Simulation summary

* CN* → C* + N* on O-precovered Mo(110) (10.7 O atoms/nm²), cell cross-section 1.12 nm^2: harmonic transition-state theory on optB88-vdW//rev-vdW-DF2 (remark: the same calculation in rev-vdW-DF2 missed its lab check on clean surfaces' barriers; the layer has a lower arrangement that the search missed; the barrier may be far too high, as the path may not begin at the reactant's lowest pose; the surface itself rearranges; the layer rearranges into a higher form than its reference, and a lower one may exist) log10(k_f/s⁻¹) at 200 °C -2.4, log10(k_f/s⁻¹) at 300 °C 0.3, log10(k_f/s⁻¹) at 400 °C 2.2